Relaxed structures from a DFT study of Ir on In's site in InAl7N8 (Cm)

They can include metastable forms and reference structures, such as a clean host or a free molecule. Learned potentials proposed many of the starting structures, and made any amorphous part.

A periodic cell (Al28In3IrN32), relaxed in r2SCAN with forces of up to 0.15 eV/Å left:
64
Lattice="-5.0701 6.3149 5.4776 5.0701 6.3149 -5.4776 -5.1002 6.3149 -5.4806" pbc="T T T"
Al -0.001 11.083 -8.175
N -0.727 9.502 -7.455
Al -2.611 9.487 -7.302
Al -2.503 12.63 -7.286
Al -2.611 15.772 -7.302
N -0.583 12.63 -7.238
N 1.89 6.315 -5.453
Al -5.091 9.399 -5.451
In 0.009 9.44 -5.493
In -5.079 12.63 -5.464
N -2.965 12.63 -5.453
Al -5.091 15.86 -5.452
N -3.145 6.315 -5.411
Al -0.066 6.315 -5.439
N 2.136 9.436 -5.45
N -3.156 9.476 -5.449
Al -0.017 12.63 -5.408
N -3.156 15.784 -5.449
N -0.719 7.772 -4.467
N -5.665 7.862 -4.456
Al -2.616 7.885 -4.502
Al 2.585 7.852 -4.515
N -5.737 10.897 -4.484
Al -2.535 11.046 -4.516
N -0.647 11.132 -4.47
Al -2.535 14.214 -4.516
N -5.737 14.362 -4.483
N -5.666 17.397 -4.455
N -3.17 4.716 -2.668
Al -0.022 4.766 -2.728
N 1.906 4.766 -2.717
Al -5.071 7.861 -2.698
N -3.17 7.914 -2.668
Al -0.022 7.864 -2.728
N 1.906 7.864 -2.717
Al -5.126 11.016 -2.731
N -3.205 11.026 -2.71
Al 0.019 11.014 -2.735
Al -5.126 14.243 -2.731
N -3.205 14.234 -2.71
N -0.791 12.63 -2.133
N -5.797 9.442 -1.977
N -0.702 6.315 -1.943
Al -2.493 3.153 -1.81
N -0.575 3.171 -1.819
Al -2.584 6.315 -1.802
Al -2.493 9.477 -1.81
N -0.575 9.459 -1.819
Al -7.672 12.63 -1.786
N -5.708 12.629 -1.815
Al -2.691 12.63 -1.84
Ir -0.133 12.629 -0.346
In -5.061 9.505 -0.015
N -2.934 9.509 0.028
N -3.128 6.315 0.051
Al -2.512 4.718 0.956
N -5.717 7.813 1.008
Al -2.512 7.911 0.956
Al -7.686 11.059 0.976
Al -2.485 11.092 0.963
N -5.789 11.173 1.011
Al -5.051 7.931 2.743
N -3.153 4.737 2.759
N -3.153 7.894 2.759

A periodic cell (Al28In3IrN32, atomic moments summing to 1.5 μB), relaxed in r2SCAN with forces of up to 0.15 eV/Å left:
64
Lattice="-5.0701 6.3149 5.4776 5.0701 6.3149 -5.4776 -5.1002 6.3149 -5.4806" pbc="T T T"
Al -0.018 11.058 -8.186
N -0.729 9.485 -7.441
Al -2.615 9.481 -7.306
Al -2.512 12.63 -7.299
N -0.591 12.63 -7.266
Al -2.615 15.779 -7.309
N -3.081 6.31 -5.462
N 1.93 6.314 -5.455
Al -5.103 9.439 -5.454
N -3.159 9.482 -5.454
In -0.005 9.461 -5.481
N 2.114 9.456 -5.464
In -5.082 12.63 -5.482
N -2.969 12.63 -5.466
Al -5.1 15.82 -5.455
N -3.157 15.776 -5.455
Al -0.041 6.314 -5.448
Al -0.027 12.63 -5.418
N -0.706 7.771 -4.474
Al -2.597 7.897 -4.521
Al 2.562 7.883 -4.518
N -5.722 7.976 -4.458
N -5.745 10.925 -4.48
Al -2.538 11.053 -4.52
N -0.657 11.151 -4.454
Al -2.538 14.207 -4.52
N -5.744 14.336 -4.479
N -5.717 17.279 -4.448
N -3.181 4.717 -2.698
Al -0.027 4.761 -2.73
N 1.896 4.76 -2.718
Al -5.092 7.886 -2.718
N -3.183 7.914 -2.698
Al -0.028 7.87 -2.731
N 1.896 7.869 -2.72
Al -5.113 11.025 -2.731
N -3.192 11.036 -2.711
Al 0.001 11.053 -2.703
Al -5.114 14.236 -2.731
N -3.194 14.226 -2.712
N -0.716 6.316 -1.957
N -5.798 9.46 -1.967
N -0.721 12.637 -2.013
Al -2.499 3.155 -1.821
N -0.582 3.17 -1.821
Al -2.601 6.316 -1.819
Al -2.499 9.475 -1.821
N -0.582 9.462 -1.821
Al -7.625 12.629 -1.829
N -5.688 12.63 -1.818
Al -2.625 12.632 -1.837
Ir -0.02 12.609 -0.121
N -3.142 6.315 0.036
In -5.072 9.485 -0.008
N -2.953 9.49 0.015
Al -2.522 4.727 0.951
N -5.727 7.796 1.021
Al -2.522 7.903 0.952
Al -7.663 11.043 0.958
Al -2.509 11.062 0.963
N -5.773 11.172 1.004
N -3.161 4.745 2.758
Al -5.07 7.9 2.769
N -3.161 7.886 2.76

A periodic cell (Al28In3IrN32, charge +2), relaxed in r2SCAN:
64
Lattice="-5.0701 6.3149 5.4776 5.0701 6.3149 -5.4776 -5.1002 6.3149 -5.4806" pbc="T T T"
Al 0 11.057 -8.164
N -0.731 9.497 -7.465
Al -2.615 9.484 -7.316
Al -2.526 12.628 -7.302
N -0.596 12.627 -7.285
Al -2.615 15.771 -7.315
N -3.191 6.313 -5.457
Al -0.056 6.312 -5.452
N 1.922 6.313 -5.451
Al -5.077 9.5 -5.488
N -3.158 9.483 -5.459
In -0.025 9.476 -5.487
N 2.102 9.456 -5.463
In -5.094 12.627 -5.479
N -2.981 12.627 -5.473
Al -5.077 15.754 -5.488
N -3.158 15.772 -5.458
Al -0.024 12.628 -5.421
N -0.716 7.772 -4.488
N -5.71 7.916 -4.527
Al -2.591 7.918 -4.511
Al 2.489 7.888 -4.523
N -5.752 10.908 -4.471
Al -2.549 11.062 -4.518
Al -2.549 14.192 -4.517
N -5.752 14.346 -4.472
N -5.711 17.339 -4.527
N -0.668 11.171 -4.431
N -3.184 4.713 -2.704
Al -0.035 4.763 -2.738
N 1.893 4.757 -2.728
Al -5.07 7.883 -2.686
N -3.183 7.912 -2.704
Al -0.035 7.861 -2.738
N 1.894 7.87 -2.728
Al -5.113 11.024 -2.724
N -3.187 11.04 -2.705
Al 0.02 11.017 -2.721
Al -5.113 14.231 -2.725
N -3.187 14.215 -2.705
N -0.717 6.312 -1.958
N -5.801 9.443 -1.988
Al -2.505 3.15 -1.819
N -0.581 3.162 -1.82
Al -2.596 6.312 -1.817
Al -2.505 9.475 -1.819
N -0.581 9.463 -1.82
Al -7.626 12.627 -1.849
N -5.704 12.628 -1.811
Al -2.663 12.628 -1.823
N -0.678 12.627 -1.844
N -3.145 6.313 0.034
In -5.095 9.464 -0.009
N -2.968 9.484 0.014
Ir -0.105 12.627 -0.003
Al -2.533 4.727 0.95
N -5.738 7.769 1.047
Al -2.533 7.899 0.95
Al -7.662 11.022 0.967
Al -2.583 11.051 0.955
N -5.786 11.167 0.99
N -3.164 4.743 2.767
Al -5.05 7.923 2.757
N -3.164 7.882 2.767

A periodic cell (Al28In3IrN32, charge +4, atomic moments summing to 1.6 μB), relaxed in r2SCAN:
64
Lattice="-5.0701 6.3149 5.4776 5.0701 6.3149 -5.4776 -5.1002 6.3149 -5.4806" pbc="T T T"
Al 0.014 11.064 -8.123
N -0.719 9.502 -7.469
Al -2.602 9.489 -7.32
Al -2.526 12.63 -7.3
N -0.596 12.63 -7.279
Al -2.601 15.77 -7.32
N -3.238 6.315 -5.463
Al -0.064 6.315 -5.46
N 1.899 6.315 -5.452
Ir 5.022 6.315 -5.468
Al -5.06 9.539 -5.515
N -3.153 9.487 -5.463
In -0.018 9.482 -5.49
N 2.116 9.451 -5.461
In -5.09 12.63 -5.477
N -2.98 12.63 -5.474
Al -5.06 15.721 -5.515
N -3.153 15.772 -5.463
N -5.689 7.866 -4.564
N -5.689 17.394 -4.564
N -0.715 7.774 -4.493
Al 2.435 7.88 -4.527
Al -2.567 7.975 -4.481
N -5.744 10.903 -4.469
Al -2.543 11.076 -4.517
Al -2.543 14.184 -4.517
N -5.744 14.357 -4.469
N -0.66 11.177 -4.423
N -3.181 4.715 -2.705
Al -0.028 4.775 -2.738
N 1.905 4.759 -2.732
N -3.181 7.915 -2.705
Al -0.028 7.855 -2.738
N 1.905 7.871 -2.732
Al -5.101 11.021 -2.727
N -3.17 11.046 -2.703
Al 0.041 10.978 -2.735
Al -5.101 14.238 -2.727
N -3.169 14.213 -2.703
Al -5.056 7.88 -2.646
N -0.708 6.315 -1.956
N -5.789 9.443 -1.991
Al -7.592 12.63 -1.918
Al -2.498 3.146 -1.817
N -0.576 3.172 -1.823
Al -2.583 6.315 -1.814
Al -2.498 9.484 -1.817
N -0.576 9.458 -1.823
N -5.695 12.63 -1.818
Al -2.713 12.63 -1.812
N -0.636 12.63 -1.768
N -3.134 6.315 0.032
In -5.089 9.463 -0.012
N -2.954 9.493 0.016
Al -5.077 6.315 0.063
Al -2.524 4.73 0.941
Al -2.524 7.9 0.941
Al -7.637 10.969 0.997
Al -2.635 11.065 0.95
N -5.785 11.17 0.985
N -5.73 7.768 1.055
Al -5.029 7.966 2.742
N -3.154 4.744 2.766
N -3.154 7.886 2.766

A periodic cell (Al28In3IrN32, charge -2, atomic moments summing to 1.6 μB), relaxed in r2SCAN with forces of up to 0.18 eV/Å left:
64
Lattice="-5.0701 6.3149 5.4776 5.0701 6.3149 -5.4776 -5.1002 6.3149 -5.4806" pbc="T T T"
Al -0.045 11.087 -8.27
N -0.731 9.498 -7.458
Al -2.618 9.484 -7.318
Al -2.517 12.63 -7.297
N -0.597 12.63 -7.259
Al -2.619 15.775 -7.318
Ir -4.613 6.315 -5.474
Al -0.21 6.315 -5.452
N 1.771 6.315 -5.452
N -3.151 9.501 -5.455
In -0.021 9.499 -5.486
N 2.087 9.453 -5.479
In -5.098 12.629 -5.477
N -2.982 12.63 -5.461
N -3.152 15.759 -5.455
Al -5.118 9.356 -5.449
Al -0.029 12.63 -5.409
Al -5.118 15.903 -5.449
Al 2.51 7.838 -4.551
N -5.825 7.928 -4.492
Al -2.584 7.899 -4.53
N -5.744 10.899 -4.503
Al -2.539 11.061 -4.504
Al -2.539 14.199 -4.504
N -5.744 14.361 -4.503
N -5.824 17.331 -4.492
N -0.677 7.837 -4.435
N -0.66 11.175 -4.418
Al -5.116 7.858 -2.792
Al -5.11 11.014 -2.751
Al -5.11 14.245 -2.751
N -3.188 4.707 -2.697
Al -0.024 4.739 -2.712
N 1.884 4.767 -2.705
N -3.189 7.923 -2.696
Al -0.024 7.891 -2.712
N 1.884 7.863 -2.704
N -3.203 11.029 -2.712
N -3.203 14.231 -2.712
Al -0.024 11.119 -2.622
N -0.725 6.315 -1.959
N -5.801 9.446 -1.98
Al -7.612 12.63 -1.88
N -5.665 12.63 -1.91
N -0.793 12.63 -1.871
Al -2.505 3.148 -1.822
N -0.587 3.154 -1.807
Al -2.615 6.315 -1.834
Al -2.506 9.482 -1.822
N -0.588 9.476 -1.807
Al -2.639 12.63 -1.774
N -3.139 6.315 0.03
In -5.091 9.445 -0.009
N -2.983 9.492 -0.001
N -7.664 12.63 -0.038
Al -2.525 4.704 0.935
Al -2.525 7.926 0.935
Al -7.654 11.046 0.948
Al -2.56 11.107 0.927
N -5.747 11.108 1.043
N -5.73 7.769 1.06
N -3.164 4.732 2.728
N -3.164 7.898 2.728
Al -5.094 7.825 2.856

A periodic cell (Al28In3IrN32, charge -4), relaxed in r2SCAN with forces of up to 0.21 eV/Å left:
64
Lattice="-5.0701 6.3149 5.4776 5.0701 6.3149 -5.4776 -5.1002 6.3149 -5.4806" pbc="T T T"
Al -0.022 11.091 -8.277
N -0.701 9.497 -7.46
Al -2.581 9.499 -7.325
Al -2.495 12.642 -7.292
Al -2.594 15.775 -7.32
N -0.578 12.624 -7.243
Ir -4.615 6.597 -5.565
Al -0.339 6.298 -5.457
N 1.731 6.308 -5.451
Al -5.032 9.217 -5.49
In -0.062 9.492 -5.469
N 2.049 9.453 -5.494
N -3.062 9.573 -5.466
In -5.065 12.586 -5.469
N -2.948 12.654 -5.452
N -3.129 15.756 -5.452
Al -5.092 15.904 -5.449
Al -2.691 7.839 -4.575
Al 2.445 7.84 -4.55
N -5.714 10.845 -4.533
Al -2.495 11.087 -4.488
Al -2.496 14.209 -4.482
N -5.709 14.336 -4.534
N -5.779 17.284 -4.472
N -0.709 7.836 -4.417
N -5.935 7.969 -4.435
N -0.619 11.187 -4.399
Al -5.08 7.823 -2.833
Al -5.123 10.998 -2.768
Al -5.119 14.239 -2.765
N -3.172 4.717 -2.696
Al 0.003 4.732 -2.704
N 1.913 4.786 -2.706
N -3.156 7.936 -2.658
Al -0.041 7.898 -2.707
N 1.863 7.865 -2.684
N -3.218 11.026 -2.72
N -3.218 14.249 -2.718
Al 0.007 11.154 -2.567
N -0.703 6.309 -1.951
N -5.778 9.427 -1.97
N -0.89 12.622 -1.954
N -5.674 12.624 -1.948
Al -2.499 3.151 -1.819
N -0.594 3.177 -1.812
Al -2.591 6.322 -1.835
Al -2.486 9.499 -1.829
N -0.573 9.486 -1.8
Al -7.703 12.637 -1.841
Al -2.689 12.635 -1.776
N -3.107 6.309 0.028
In -5.052 9.428 -0.002
N -2.947 9.507 -0.01
N -7.552 12.528 -0.029
Al -5.069 6.323 0.091
Al -2.495 4.676 0.925
Al -2.483 7.934 0.912
Al -2.508 11.123 0.918
Al -7.625 11.025 0.959
N -5.686 7.773 1.093
N -5.711 11.066 1.067
N -3.136 4.71 2.706
N -3.101 7.938 2.679
Al -5.028 7.805 2.981

A periodic cell (Al28In3IrN32, charge -3, atomic moments summing to 0.7 μB), relaxed in r2SCAN with forces of up to 0.17 eV/Å left:
64
Lattice="-5.0701 6.3149 5.4776 5.0701 6.3149 -5.4776 -5.1002 6.3149 -5.4806" pbc="T T T"
Al -0.002 11.136 -8.297
N -0.722 9.511 -7.478
Al -2.612 9.485 -7.319
Al -2.519 12.63 -7.29
Al -2.612 15.775 -7.319
N -0.606 12.63 -7.24
Al -0.307 6.315 -5.472
N 1.743 6.315 -5.464
Al -5.109 9.323 -5.45
N 2.074 9.436 -5.466
N -3.148 9.499 -5.455
In -0.039 9.474 -5.501
In -5.093 12.63 -5.464
N -2.98 12.63 -5.452
N -3.148 15.761 -5.455
Al -5.109 15.936 -5.45
Al -0.027 12.63 -5.412
Ir -4.559 6.315 -5.213
Al -2.648 7.842 -4.519
Al 2.482 7.823 -4.542
N -5.865 7.93 -4.476
N -5.742 10.884 -4.518
Al -2.53 11.052 -4.505
Al -2.53 14.208 -4.505
N -5.743 14.376 -4.518
N -5.865 17.329 -4.476
N -0.708 7.834 -4.419
N -0.653 11.161 -4.444
Al -5.072 7.808 -2.82
Al -5.095 11.001 -2.769
Al -5.095 14.258 -2.769
Al -0.04 4.735 -2.704
N 1.867 4.77 -2.694
Al -0.04 7.895 -2.704
N 1.867 7.86 -2.694
N -3.191 11.026 -2.715
N -3.192 14.233 -2.715
N -3.152 4.683 -2.631
N -3.152 7.947 -2.631
Al -0.027 11.125 -2.646
N -5.792 9.434 -2
Al -7.585 12.63 -1.953
N -5.641 12.63 -1.97
N -0.72 6.315 -1.943
N -0.772 12.63 -1.941
Al -2.493 3.129 -1.801
N -0.579 3.137 -1.803
Al -2.606 6.315 -1.815
Al -2.492 9.501 -1.801
N -0.579 9.493 -1.803
Al -2.606 12.63 -1.779
N -7.6 12.63 -0.163
N -3.133 6.315 0.045
In -5.109 9.471 -0.023
N -2.996 9.509 0.012
Al -2.525 4.689 0.928
Al -2.525 7.941 0.928
Al -2.588 11.122 0.935
N -5.723 7.783 1.034
Al -7.718 11.103 0.959
N -5.778 11.111 1.059
N -3.167 4.726 2.714
N -3.167 7.904 2.714
Al -5.097 7.819 2.832

A periodic cell (Al28In3IrN32, charge -1, atomic moments summing to 0.8 μB), relaxed in r2SCAN with forces of up to 0.12 eV/Å left:
64
Lattice="-5.0701 6.3149 5.4776 5.0701 6.3149 -5.4776 -5.1002 6.3149 -5.4806" pbc="T T T"
Al -0.042 11.094 -8.254
N -0.733 9.503 -7.469
Al -2.624 9.481 -7.319
Al -2.524 12.63 -7.296
N -0.603 12.63 -7.258
Al -2.624 15.778 -7.32
Al -0.163 6.315 -5.466
N 1.788 6.315 -5.461
N 2.095 9.449 -5.471
N -3.166 9.482 -5.453
In -0.018 9.498 -5.495
N -2.992 12.63 -5.463
N -3.166 15.777 -5.453
Al -0.033 12.63 -5.413
Ir -4.634 6.315 -5.35
N -0.677 7.821 -4.453
Al 2.492 7.832 -4.547
N -5.818 7.864 -4.512
Al -2.562 7.911 -4.508
N -5.749 10.888 -4.496
Al -2.548 11.059 -4.509
Al -2.548 14.2 -4.509
N -5.749 14.371 -4.496
N -5.818 17.395 -4.512
N -0.668 11.172 -4.428
Al -5.112 7.851 -2.777
N -3.187 4.707 -2.693
Al -0.025 4.744 -2.716
N 1.882 4.764 -2.708
N -3.187 7.923 -2.693
Al -0.025 7.886 -2.716
N 1.882 7.866 -2.708
Al -5.099 11.014 -2.748
N -3.191 11.032 -2.71
Al -5.099 14.246 -2.748
N -3.191 14.227 -2.71
Al -0.026 11.111 -2.648
N -0.726 6.315 -1.96
N -5.803 9.442 -1.992
Al -7.587 12.63 -1.909
N -5.66 12.63 -1.904
Al -2.503 3.144 -1.818
N -0.585 3.151 -1.812
Al -2.613 6.315 -1.825
Al -2.503 9.486 -1.818
N -0.585 9.478 -1.812
Al -2.608 12.63 -1.778
N -0.742 12.63 -1.846
N -7.752 12.63 -0.07
Al -0.029 3.057 0.024
N -3.142 6.315 0.033
In -0.007 6.315 0.007
In -5.088 9.446 -0.018
N -2.975 9.496 0.006
Al -0.029 9.573 0.024
Al -2.531 4.706 0.94
Al -2.531 7.923 0.94
Al -2.578 11.113 0.93
N -5.738 7.773 1.049
Al -7.632 11.034 0.969
N -5.747 11.124 1.025
N -3.17 4.739 2.736
N -3.17 7.891 2.736
Al -5.096 7.834 2.829

A periodic cell (Al28In3IrN32, charge -1, atomic moments summing to 2.3 μB), relaxed in r2SCAN with forces of up to 0.13 eV/Å left:
64
Lattice="-5.0701 6.3149 5.4776 5.0701 6.3149 -5.4776 -5.1002 6.3149 -5.4806" pbc="T T T"
Al -0.037 11.065 -8.231
N -0.732 9.488 -7.448
Al -2.618 9.479 -7.311
Al -2.513 12.63 -7.298
N -0.594 12.63 -7.269
Al -2.618 15.781 -7.311
N -2.823 6.315 -5.467
N 1.847 6.315 -5.453
Al -5.115 9.408 -5.451
N -3.157 9.483 -5.452
In -0.007 9.483 -5.486
N 2.104 9.461 -5.473
In -5.093 12.63 -5.481
N -2.978 12.63 -5.464
N -3.157 15.776 -5.452
Al -5.115 15.851 -5.451
Al -0.099 6.315 -5.446
Al -0.032 12.63 -5.418
N -0.672 7.805 -4.455
Al -2.564 7.895 -4.526
Al 2.536 7.861 -4.538
N -5.778 7.97 -4.473
N -5.747 10.918 -4.487
Al -2.542 11.055 -4.511
Al -2.542 14.205 -4.511
N -5.747 14.342 -4.487
N -5.778 17.29 -4.472
N -0.662 11.162 -4.442
Al -5.107 7.879 -2.754
N -3.188 4.716 -2.709
Al -0.019 4.75 -2.722
N 1.894 4.762 -2.711
N -3.188 7.913 -2.709
Al -0.019 7.88 -2.722
N 1.895 7.868 -2.711
Al -5.112 11.022 -2.737
N -3.201 11.029 -2.711
Al -0.02 11.087 -2.669
Al -5.113 14.237 -2.737
N -3.201 14.231 -2.711
N -0.721 6.315 -1.961
N -5.802 9.456 -1.97
N -0.776 12.63 -1.959
N -5.672 12.63 -1.852
Al -2.504 3.155 -1.825
N -0.586 3.164 -1.816
Al -2.61 6.315 -1.83
Al -2.504 9.475 -1.825
N -0.586 9.466 -1.815
Al -7.611 12.63 -1.831
Al -2.631 12.63 -1.803
Ir -9.971 12.629 -0.073
N -3.145 6.315 0.03
In -5.077 9.461 -0.008
N -2.966 9.484 0.004
Al -2.526 4.721 0.949
Al -2.526 7.909 0.949
Al -2.534 11.084 0.94
N -5.732 7.782 1.036
Al -7.634 11.05 0.951
N -5.742 11.14 1.022
N -3.167 4.745 2.752
Al -5.09 7.858 2.809
N -3.167 7.885 2.752

A periodic cell (Al28In3IrN32, charge +1, atomic moments summing to 0.8 μB), relaxed in r2SCAN with forces of up to 0.10 eV/Å left:
64
Lattice="-5.0701 6.3149 5.4776 5.0701 6.3149 -5.4776 -5.1002 6.3149 -5.4806" pbc="T T T"
Al -0.002 11.067 -8.167
N -0.726 9.494 -7.455
Al -2.612 9.483 -7.309
Al -2.515 12.63 -7.294
N -0.591 12.63 -7.263
Al -2.612 15.776 -7.309
N -3.165 6.315 -5.471
N 1.947 6.315 -5.459
Al -5.088 9.456 -5.463
N -3.159 9.477 -5.455
In -0.005 9.459 -5.488
N 2.121 9.45 -5.459
In -5.085 12.63 -5.474
N -2.973 12.63 -5.464
Al -5.087 15.803 -5.463
N -3.159 15.782 -5.455
Al -0.041 6.315 -5.449
Al -0.022 12.63 -5.421
N -0.711 7.769 -4.479
N -5.703 7.913 -4.462
Al -2.6 7.898 -4.516
Al 2.537 7.883 -4.509
N -5.743 10.91 -4.475
Al -2.54 11.053 -4.523
N -0.659 11.152 -4.458
Al -2.54 14.206 -4.523
N -5.743 14.35 -4.475
N -5.703 17.346 -4.462
N -3.175 4.717 -2.694
Al -0.03 4.763 -2.731
N 1.895 4.761 -2.718
Al -5.072 7.877 -2.689
N -3.175 7.913 -2.694
Al -0.03 7.867 -2.731
N 1.895 7.869 -2.719
Al -5.11 11.023 -2.727
N -3.187 11.037 -2.711
Al 0.021 11.03 -2.737
Al -5.11 14.237 -2.727
N -3.187 14.223 -2.711
N -0.711 6.315 -1.951
N -5.796 9.45 -1.977
N -0.687 12.63 -1.986
Al -2.495 3.151 -1.819
N -0.574 3.157 -1.818
Al -2.591 6.315 -1.814
Al -2.495 9.479 -1.819
N -0.574 9.473 -1.818
Al -7.627 12.63 -1.836
N -5.693 12.63 -1.814
Al -2.634 12.63 -1.848
Ir -0.121 12.63 -0.102
N -3.138 6.315 0.038
In -5.075 9.486 -0.011
N -2.949 9.494 0.018
Al -2.521 4.727 0.95
N -5.729 7.792 1.019
Al -2.521 7.903 0.95
Al -7.67 11.047 0.961
Al -2.533 11.062 0.969
N -5.781 11.176 0.998
Al -5.049 7.914 2.74
N -3.156 4.743 2.759
N -3.155 7.887 2.759

A periodic cell (Al28In3IrN32, charge +3, atomic moments summing to 0.8 μB), relaxed in r2SCAN with forces of up to 0.11 eV/Å left:
64
Lattice="-5.0701 6.3149 5.4776 5.0701 6.3149 -5.4776 -5.1002 6.3149 -5.4806" pbc="T T T"
Al 0.006 11.058 -8.144
N -0.719 9.496 -7.469
Al -2.603 9.483 -7.321
Al -2.522 12.627 -7.301
N -0.593 12.628 -7.289
Al -2.603 15.772 -7.321
N -3.208 6.312 -5.462
Al -0.056 6.312 -5.462
Al -5.059 9.526 -5.513
N -3.146 9.484 -5.463
In -0.018 9.481 -5.489
N 2.117 9.45 -5.463
In -5.087 12.627 -5.483
N -2.976 12.627 -5.476
Al -5.059 15.729 -5.513
N -3.147 15.771 -5.463
N 1.91 6.313 -5.449
Ir 5.007 6.313 -5.449
N -5.685 7.904 -4.569
N -5.686 17.35 -4.569
N -0.712 7.772 -4.495
Al -2.573 7.946 -4.491
Al 2.459 7.881 -4.525
N -5.742 10.905 -4.475
Al -2.54 11.07 -4.516
Al -2.54 14.184 -4.516
N -5.742 14.349 -4.475
N -0.658 11.175 -4.425
N -3.184 4.711 -2.705
Al -0.027 4.768 -2.742
N 1.904 4.756 -2.732
Al -5.064 7.882 -2.666
N -3.184 7.915 -2.705
Al -0.027 7.857 -2.742
N 1.904 7.869 -2.731
Al -5.1 11.024 -2.729
N -3.176 11.043 -2.706
Al 0.036 11.008 -2.723
Al -5.1 14.231 -2.729
N -3.176 14.212 -2.705
N -0.712 6.312 -1.963
N -5.789 9.444 -1.991
Al -7.608 12.627 -1.881
Al -2.497 3.143 -1.821
N -0.574 3.166 -1.829
Al -2.589 6.313 -1.817
Al -2.496 9.482 -1.821
N -0.574 9.459 -1.829
N -5.697 12.627 -1.817
Al -2.673 12.627 -1.815
N -0.673 12.627 -1.792
N -3.136 6.312 0.03
In -5.088 9.459 -0.011
N -2.954 9.489 0.015
Al -5.081 6.312 0.058
Al -2.523 4.728 0.946
Al -2.523 7.897 0.946
Al -7.643 10.994 0.986
Al -2.611 11.059 0.952
N -5.782 11.168 0.983
N -5.728 7.764 1.052
N -3.155 4.743 2.765
Al -5.034 7.932 2.754
N -3.154 7.883 2.764

A periodic cell (Al28In3IrN32, charge -3, atomic moments summing to 0.7 μB), relaxed in r2SCAN with forces of up to 0.16 eV/Å left:
64
Lattice="-5.0701 6.3149 5.4776 5.0701 6.3149 -5.4776 -5.1002 6.3149 -5.4806" pbc="T T T"
Al -0.031 11.071 -8.264
N -0.704 9.492 -7.447
Al -2.585 9.502 -7.33
Al -2.5 12.64 -7.295
Al -2.609 15.783 -7.312
N -0.581 12.626 -7.248
Ir -4.628 6.568 -5.629
Al -5.047 9.255 -5.488
In -0.043 9.499 -5.466
N 2.064 9.454 -5.482
N -3.079 9.56 -5.466
In -5.073 12.584 -5.479
N -2.956 12.649 -5.458
Al -0.241 6.299 -5.45
N 1.762 6.309 -5.447
N -3.137 15.755 -5.448
Al -5.103 15.876 -5.438
Al -2.636 7.88 -4.579
Al 2.476 7.843 -4.549
N -5.885 7.943 -4.459
N -5.722 10.853 -4.518
Al -2.511 11.086 -4.497
Al -2.506 14.203 -4.484
N -5.712 14.322 -4.521
N -5.764 17.276 -4.471
N -0.699 7.825 -4.434
N -0.636 11.188 -4.4
Al -5.114 7.852 -2.796
Al -5.122 11.005 -2.758
Al -5.118 14.237 -2.754
N -3.179 4.711 -2.7
Al 0.002 4.739 -2.712
N 1.912 4.784 -2.712
N -3.185 7.925 -2.702
Al -0.03 7.892 -2.715
N 1.876 7.871 -2.694
N -3.214 11.033 -2.719
N -3.215 14.241 -2.711
Al -0.013 11.137 -2.596
N -0.712 6.314 -1.961
N -5.793 9.439 -1.964
N -5.679 12.624 -1.908
N -0.86 12.628 -1.903
Al -2.499 3.152 -1.815
N -0.592 3.181 -1.816
Al -2.602 6.317 -1.844
Al -2.495 9.489 -1.841
N -0.576 9.477 -1.807
Al -2.677 12.636 -1.774
Al -7.666 12.659 -1.844
N -3.116 6.312 0.022
In -5.052 9.427 0.004
N -2.947 9.498 -0.022
N -7.665 12.535 0.009
Al -5.075 6.323 0.088
Al -2.504 4.69 0.933
Al -2.485 7.929 0.91
Al -2.493 11.11 0.918
Al -7.61 11.003 0.972
N -5.712 11.083 1.049
N -5.694 7.771 1.098
N -3.152 4.733 2.726
N -3.098 7.94 2.679
Al -5.024 7.818 2.961

A periodic cell (Al28In3IrN32, atomic moments summing to 1.6 μB), relaxed in r2SCAN with forces of up to 0.13 eV/Å left:
64
Lattice="-5.0701 6.3149 5.4776 5.0701 6.3149 -5.4776 -5.1002 6.3149 -5.4806" pbc="T T T"
Al -0.031 11.075 -8.215
N -0.73 9.494 -7.46
Al -2.621 9.478 -7.318
Al -2.523 12.63 -7.297
N -0.601 12.63 -7.265
Al -2.62 15.781 -7.318
Al -0.086 6.315 -5.461
N 1.848 6.315 -5.459
N -3.169 9.469 -5.454
In -0.011 9.489 -5.491
N 2.105 9.458 -5.473
N -2.988 12.63 -5.466
N -3.169 15.791 -5.454
Ir -4.882 6.315 -5.361
Al -0.032 12.63 -5.418
N -0.675 7.797 -4.469
N -5.786 7.916 -4.492
Al -2.552 7.899 -4.518
Al 2.498 7.857 -4.541
N -5.751 10.905 -4.48
Al -2.549 11.055 -4.515
Al -2.549 14.204 -4.515
N -5.751 14.354 -4.48
N -5.786 17.344 -4.492
N -0.669 11.166 -4.44
N -3.186 4.716 -2.712
Al -0.022 4.752 -2.726
N 1.891 4.761 -2.716
Al -5.101 7.869 -2.737
N -3.186 7.914 -2.712
Al -0.022 7.877 -2.726
N 1.891 7.869 -2.716
Al -5.098 11.022 -2.733
N -3.185 11.036 -2.709
Al -0.016 11.085 -2.682
Al -5.098 14.237 -2.733
N -3.185 14.223 -2.709
N -0.721 6.315 -1.961
N -5.8 9.45 -1.982
Al -7.589 12.63 -1.88
N -5.67 12.63 -1.858
N -0.706 12.63 -1.879
Al -2.501 3.151 -1.827
N -0.582 3.159 -1.819
Al -2.607 6.315 -1.827
Al -2.501 9.478 -1.827
N -0.582 9.471 -1.819
Al -2.596 12.63 -1.797
Al -0.021 3.118 0.014
N -3.144 6.315 0.03
In -0.001 6.315 0.002
In -5.081 9.456 -0.014
N -2.965 9.487 0.004
Al -0.021 9.512 0.014
N -7.942 12.63 -0.041
Al -2.533 4.719 0.947
Al -2.533 7.911 0.947
Al -2.572 11.088 0.937
N -5.739 7.778 1.037
Al -7.622 11.046 0.96
N -5.745 11.147 1.008
N -3.169 4.745 2.749
N -3.169 7.885 2.749
Al -5.086 7.859 2.795
